Calculated properties

Crystal & Space group & Case & Functional & Remark & Result \\
\hline
vanadium dioxide(B) & - & ε_biax = +2% in the (100) plane & r2SCAN meta-GGA & - & magnetic moment 0.3 μB per atom \\
Ga8PAs7 & Cm & - & GFN1-xTB (tight binding) & - & mean atomic volume 24 Å³/atom \\
wurtzite MgTe & P63mc & -2.4% biaxial strain in the (0001) plane & DFT (PBEsol) & without LO-TO splitting & ω_max(Γ) 275 cm^-1 \\
hexagonal ordered Li3P0.5As0.5 & P-6m2, #187 & ε_biax = +3% in the (10-10) plane & DFT (PBEsol) & - & computed band gap 0.6 eV \\